Compound  Symmetry  Method  Bulk modulus [GPa]
orthorhombic ordered Hf₂TiSi₁.₅Ge₀.₅  #38  r²SCAN  152